DFT results

Compound & Symmetry & Functional & Density of electronic states g(E) within roughly 0.4 eV on either side of the Fermi level [states/eV per atom] \\
\hline
Sc$_{4}$H$_{11}$F & Cm & DFT-LDA & 0.055 \\